First-principles data

Compound & Symmetry & Case & Method & Remark & Result & observed \\
\hline
trigonal Ag$_2$BaS$_2$ & P$\bar{3}$m1, No. 164 & - & GGA-PBEsol & - & highest Gamma-point phonon wavenumber of the calculated cell 258.2 1/cm & - \\
Li3ReO4 & I-42m & at 5 GPa & HSE & - & theoretical E$_g$ (direct) 1.958 eV & - \\
NbMo3 & P4/mmm & - & PET-MAD-S 1.6 (machine-learned potential) & - & highest Gamma-point phonon wavenumber of the calculated cell 230.3 1/cm & - \\
rhombohedral TlSr$_2$IO$_6$ & R3, No. 146 & - & GGA-PBEsol & - & incompressibility 54 GPa & - \\
tetragonal Cr$_2$AgScO$_8$ & I$\bar{4}$m2, No. 119 & 2.5 GPa & HSE & - & volume change -2.424 % & - \\
LiNbO3-type magnesium titanate & R3c, No. 161 & - & HSE & - & theoretical VBM–CBM gap 5.18 eV & MgTiO3 (R-3): band gap = 3.7 eV (298 K) \\
KCsLi2S2 & P4mm & - & mBEEF & - & formation energy per atom -1.38 eV per atom & - \\
monoclinic Al$_5$CuCo$_2$ & Pm, No. 6 & - & r²SCAN & - & average nearest-neighbor distance at the 12-coordinate Co site 2.623 Å & - \\
hexagonal CuYSi & P$\bar{6}$m2, No. 187 & - & OFR2 & doubtful: it relaxed to a cell whose proportions differ from the given one's by over 8% & formation energy per atom -0.70 eV per atom & - \\
orthorhombic PdTl$_2$O$_2$ & Cmc2$_1$, No. 36 & - & HSE & doubtful: it relaxed to a cell whose proportions differ from the given one's by over 8% & theoretical E$_g$ (direct) 1.607 eV; hole effective mass m$_h$* harmonically averaged over directions 0.684 m₀ & - \\
tetragonal CdMg$_2$O$_3$ & P4$_2$/mmc, No. 131 & - & r²SCAN & without LO-TO splitting & ω$_{max}$(Γ) 688 1/cm & - \\
tetragonal Pd$_2$PtHf & P4/mmm, No. 123 & - & HSE12s & - & average DOS within approximately ±0.2 eV of the Fermi level 0.119 states/eV per atom & - \\
tetragonal MgKRbGeO$_4$ & I$\bar{4}$, No. 82 & - & r²SCAN+D3(BJ)-ATM & - & electron band mass 0.41 m₀ & - \\
Si4GeSn3 & Pmm2 & - & HISS & - & lowest optical phonon frequency at Γ (imaginary shown as negative) 75.43 1/cm & - \\
trigonal Ga$_2$In$_2$PAs$_3$ & P3m1, No. 156 & 2 GPa & r²SCAN+D3(BJ)-ATM & - & V/N 23.9 Å³ per atom & - \\
orthorhombic V$_2$K$_2$Br$_5$Cl & Amm2, No. 38 & - & HISS & not the ground state & theoretical VBM–CBM gap 4.38 eV & - \\
rock-salt strontium oxide & Fm$\bar{3}$m, No. 225 & uniaxially strained by +1% along [110] & PET-OMAD-S (machine-learned potential) & - & E$_{strained}$ − E$_{unstrained}$ 0.694 meV/atom; uniaxial tensile stress (negative in compression) 1.332 GPa & - \\
triclinic GaB$_4$As$_3$PSb & P1, No. 1 & - & r²SCAN & - & mean As–neighbor distance (3 nearest neighbors) 2.097 Å & - \\
Rb2PdS2 & Immm & -0.5% uniaxial strain along [100] & PBE0+SOC & - & theoretical VBM–CBM gap 2.97 eV & - \\
orthorhombic MgBaSe$_2$ & Pmmn, No. 59 & - & PET-MAD-S 1.6 (machine-learned potential) & - & Debye temperature derived from elastic moduli 239.3 K & - \\
tetragonal Al$_2$ZnCuAu$_2$Ti$_2$ & P$\bar{4}$m2, No. 115 & in the Sc$_2$Au$_2$CuZnAl$_2$ lattice & GGA-PBEsol & - & average DOS within approximately ±0.2 eV of the Fermi level 0.704 states/eV per atom & - \\
PbCd3Zn2Se6 & Cm & - & r²SCAN & - & electron band mass 0.29 m₀ & - \\
hexagonal ZnAuHf$_4$N$_2$ & P$\bar{6}$m2, No. 187 & - & GGA-PBEsol & - & V/N 15.4 Å³ per atom & - \\
Cs3TeO4H & P-43m & - & GGA-PBEsol & - & V/N 26.3 Å³ per atom & - \\
triclinic LiCsTeBrCl$_5$ & P1, No. 1 & - & GW (G0W0 from HSE06) & - & theoretical VBM–CBM gap 5.12 eV & - \\
ZrV3Co2 & Fmm2 & - & HSE & - & V/N 13.7 Å³ per atom & - \\
monoclinic CsRbI$_2$S$_6$ & Pm, No. 6 & - & DFT-LDA & - & theoretical E$_g$ (direct) 0.960 eV & - \\
tetragonal Au$_2$YGe$_2$ & I4/mmm, No. 139 & - & GGA-PBEsol & - & incompressibility 109 GPa & - \\
tetragonal B$_2$PN & P$\bar{4}$m2, No. 115 & - & GLLB-SC & - & theoretical E$_g$ (direct) 0.797 eV & - \\
tetragonal Cd$_2$ZnLa$_3$ & P4/mmm, No. 123 & - & r²SCAN & - & V/N 28.9 Å³ per atom & - \\
cubic PtWTi$_2$ & Fm$\bar{3}$m, No. 225 & in the Ti$_2$WCu lattice & r²SCAN & - & average DOS within approximately ±0.2 eV of the Fermi level 0.246 states/eV per atom; Drude ħω_p (rms average over x, y and z) 2.908 eV; product of resistivity and electron mean free path, averaged over directions 27.63 10⁻¹⁶ Ω m² & - \\
tetragonal Ti$_2$Ba$_3$Se$_6$ & I4/mmm, No. 139 & - & GGA-PBEsol & doubtful & average DOS within approximately ±0.4 eV of the Fermi level 0.711 states/eV per atom; spin polarization near the Fermi level 18.78 %; largest local magnetic moment (spin contribution) 0.219 μ_B & - \\